{"formula": "Al1 Ta1 Ti1", "sg": "P63/mmc, #194", "case": "(10-10) surface plane, 7.9 Å thick", "xc": "HSE12", "density of states within about 0.2 eV of the Fermi level [states/eV per atom]": 0.517}